We ran r2SCAN+rVV10 on AuSn4As2 [P-1] and found that its hyperbolic bandwidth is 0.00 eV and its average interband ε₂ between 800 and 2500 nm is 53.

We ran r2SCAN on NbMnAl2 [P4/mmm] and found that its hyperbolic bandwidth is 0.00 eV and its average interband ε₂ between 800 and 2500 nm is 37.

We ran r2SCAN on SrPdGa4 [Pmma, no. 51] and found that its hyperbolic bandwidth is 0.00 eV and its average interband ε₂ between 800 and 2500 nm is 36.

We ran r2SCAN+rVV10 on Rh2SbTe2 [P63/mmc] and found that its hyperbolic bandwidth is 0.00 eV and its average interband ε₂ between 800 and 2500 nm is 36.

When Sr3Pd2Zn4 [C2/m, no. 12] is calculated with r2SCAN, the hyperbolic bandwidth is 0.00 eV and the average interband ε₂ between 800 and 2500 nm is 25.

When Nb6PdPt [I4/mmm] is calculated with r2SCAN, the hyperbolic bandwidth is 0.00 eV and the average interband ε₂ between 800 and 2500 nm is 60.

We ran r2SCAN on CaCu9Ag2 [R-3m, no. 166] and found that its hyperbolic bandwidth is 0.00 eV and its average interband ε₂ between 800 and 2500 nm is 44.

We ran r2SCAN on CuPd2Te2 [Ibam, no. 72] and found that its hyperbolic bandwidth is 0.00 eV and its average interband ε₂ between 800 and 2500 nm is 39.

When La6In5Sn [Cmmm] is calculated with r2SCAN, the hyperbolic bandwidth is 0.00 eV and the average interband ε₂ between 800 and 2500 nm is 42.

We ran r2SCAN on Y4PdAg3 [P4/mmm, no. 123] and found that its hyperbolic bandwidth is 0.00 eV and its average interband ε₂ between 800 and 2500 nm is 24.

When IrIn4S2 [C2/m, no. 12] is calculated with r2SCAN+rVV10, the hyperbolic bandwidth is 0.22 eV and the average interband ε₂ between 800 and 2500 nm is 13.

When Ti3RhC [Cmcm] is calculated with r2SCAN, the hyperbolic bandwidth is 0.00 eV and the average interband ε₂ between 800 and 2500 nm is 42.

When PdPt3Ga2 [Pmc21] is calculated with r2SCAN, the hyperbolic bandwidth is 0.00 eV and the average interband ε₂ between 800 and 2500 nm is 39.

We ran r2SCAN on Mg2Pd2In [Fdd2] and found that its hyperbolic bandwidth is 0.00 eV and its average interband ε₂ between 800 and 2500 nm is 43.

We ran r2SCAN on CaRh2GaSn [P4/nmm] and found that its hyperbolic bandwidth is 0.00 eV and its average interband ε₂ between 800 and 2500 nm is 39.

We ran r2SCAN on Ni12Sn3Bi [P4/mmm, no. 123] and found that its hyperbolic bandwidth is 0.00 eV and its average interband ε₂ between 800 and 2500 nm is 61.